At the r2SCAN on r2SCAN+rVV10 geometries level, one triplet O2 molecule in normal-density amorphous SiO2 generated by bond switching (remark: the same calculation in r2SCAN+rVV10 missed its lab check on average over such films; the glass is a bond-switching model; the search can miss sites where the gas takes an electron or reacts) shows a barrier to permeation (highest point of the easiest path through the glass, relative to the free gas, median over 5 cells) of 0.66 eV. According to r2SCAN on r2SCAN+rVV10 geometries, one Cl2 molecule in amorphous carbon-doped silicon oxide (SiCOH) with a methyl/Si molar ratio of two thirds (represented by Si27C18O45H54) (at the bottleneck in one periodic cell, closest contact 2.47 Å between Cl of the gas and H of the glass, opening centred 1.74 Å from the nearest atom of the undisturbed structure) (remark: not checked against measurements; the glass is a bond-switching model; for the intact gas, which may also react with the glass; what the saddle joins is unconfirmed; a lower path may be missing; the top is approximate, as no saddle converged) has a barrier to permeation (highest point of the easiest path through the glass, relative to the free gas) of 0.71 eV and a barrier to diffusion (highest point of the easiest path through the glass, relative to the lowest site) of 0.85 eV. According to r2SCAN+rVV10, one HF molecule in OSG network (SiCOH) of composition Si32C16O48H32 whose bridging units are 25% CH2 (diffusion bottleneck of a single cell, in an Si7O7 ring, centered 2.42 Å from the closest atom of the guest-free glass, closest contact d(H–O) = 1.59 Å) (remark: not checked against measurements; the glass is a bond-switching model) has a barrier to permeation (highest point of the easiest path through the glass, relative to the free gas) of -0.22 eV, a barrier to diffusion (highest point of the easiest path through the glass, relative to the lowest site) of 0.36 eV and a zero-point correction to the barrier to permeation of 0.08 eV. At the PBE0-D3(BJ) on r2SCAN+rVV10 geometries level, one Ne atom in glassy phosphosilicate network of composition Si32P4O74 with 0.125 P atoms per Si (closest guest–host pair Ne···O at 2.49 Å, in one cell's bottleneck, bounded by a ring of 9 Si, 1 P and 10 O and centred 2.21 Å from the nearest atom of the glass without the guest) (remark: not checked against measurements; the glass is a bond-switching model) shows a barrier to permeation (highest point of the easiest path through the glass, relative to the free gas) of 0.40 eV and a barrier to diffusion (highest point of the easiest path through the glass, relative to the lowest site) of 0.49 eV.